DFT results

Within optPBE-vdW, a Si_Sb center (site 1 of 4) in In₃AlAs₂Sb₂ (Cm) (1 out of 8) (remark: doubtful: it includes the strain energy of another functional's geometry) is found to have a substitution energy of 0.96 eV.